Computed values

formula & system & functional & ⟨d⟩ of the stretching bonds [Å] & Cartesian force constant of the bonded pair projected onto the bond axis [eV/Å²] & hydrogen-to-oxygen distance in the hydrogen bond [Å] \\
\hline
low-cristobalite SiO₂(101) (single-silanol coverage: 4.9 nm⁻²) & band of the O-H stretch of hydrogen-bonded OH bonded to Si (2 modes per cell) at the reacting site before the step Hf-O-H* + SiH(NMe2)3 → Hf-O-SiH(NMe2)2* + HNMe2 (earlier: HfCl4 binds at O-H and loses Cl as HCl, then H2O replaces the grafted group's Cl with OH, releasing HCl (three times)), 1.6 nm² cell & r2SCAN+rVV10 & 0.983 & 39.5 & 1.77 \\